## monoclinic Sr2Pd2Bi (C2/c, #15)
r2SCAN+rVV10 results
calculated E_gap: 0.0 eV

## trigonal Cs2RbSb2Br9 (P-3m1, #164)
HSE06 results
calculated E_gap: 2.4 eV

## BiInTaO6 (P42nm)
HSE06 results
calculated E_gap: 0.0 eV

## hexagonal Ni2AsS2 (P6_3/mmc, #194)
HSE06 results
calculated E_gap: 0.0 eV

## tetragonal CsRb2CdCl5 (I4/mcm, #140)
r2SCAN+rVV10 results
calculated E_gap: 4.0 eV

## HfIr4Zn2Sn (P4/mmm)
r2SCAN results
calculated E_gap: 0.0 eV

## monoclinic Rb3YPu2Se6 (C2/m, #12)
HSE06 results
calculated E_gap: 2.5 eV

## orthorhombic K2SbO2(PO4) (Pnma, #62)
HSE06 results
calculated E_gap: 4.6 eV

## ε-Hf3N2
HSE06 results
calculated E_gap: 0.0 eV

## monoclinic AlNSeBr3 (P2_1/c, #14)
HSE06 results
calculated E_gap: 2.6 eV

## monoclinic K2Ag2SnS4 (P2/c, #13)
r2SCAN+rVV10 results
calculated E_gap: 1.8 eV
lab value: K2Ag2SnS4 (orthorhombic): band gap 2.66 eV

## KSrBe2(BO3)2F (P63/m)
GW (G0W0 from r2SCAN) results
calculated E_gap: 8.3 eV